DFT results

compound & space group & functional & remark & PtS$_{2}$–PtTe$_{2}$ mixing energy (P$\bar{3}$m1 endmembers as reference) [meV/atom] \\
\hline
Pt4Te5S3 & P3m1 & r2SCAN+D3(BJ)-ATM+SOC & doubtful: it includes the strain energy of another functional's geometry & 56.90 \\